{"formula": "amorphous SiO2 with 4.1 OH per nm²", "case": "gain peak (mostly the antisymmetric deformation of CH3 bonded to N; the higher in wavenumber of 2 such) in the infrared difference spectrum (after less before, reacting groups only, field normal to the surface, 20 cm-1 line width) of the step O-H* + SiMe2(NMe2)2 → O-SiMe(NMe2)2* + CH4, 1.5 nm² cell", "xc": "r2SCAN+rVV10", "remark": "not checked against measurements; one small patch, and a learned potential made the glass; the product may have lower forms", "IR intensity gained per cell (single-line equivalent at equal height) [km/mol]": 6.6}
{"formula": "otherwise H-covered Si(001)-2×1", "case": "gain peak (mostly the antisymmetric deformation of CH3 bonded to Ge) in the infrared difference spectrum (after less before, reacting groups only, field normal to the surface, 20 cm-1 line width) of the step SiH3CH3(g) → SiH3* + CH3* (at neighbouring atoms of two dimers in one row (bare Ge and bare Ge)), 2.4 nm² cell", "xc": "r2SCAN+rVV10", "remark": "not checked against measurements; this method's intensities are noisy on Si and Ge, and weak ones by twofold or more; the product may have lower forms", "IR intensity gained per cell (single-line equivalent at equal height) [km/mol]": 2.0}